Simulation summary

With TASK, we obtain for an Sb-for-Si substitution at a Si dangling bond with three N back-bonds near the interface of Si$_{3}$N$_{4}$ on polar Al$_{0.25}$Ga$_{0.75}$N surfaces (5.1 Å into amorphous Si$_{3}$N$_{4}$ from interface 2 (N face, (000-1), of Al$_{0.25}$Ga$_{0.75}$N)) (remark: one site in one model; shallow levels aren't counted; its depth differs with its charge) a stable defect charge at E$_{F}$ − E$_{V}$ = 0, with E$_{V}$ that of Al$_{0.25}$Ga$_{0.75}$N of 2 e and a stable defect charge state at E$_{F}$ = E$_{C}$ of Al$_{0.25}$Ga$_{0.75}$N of -2 e.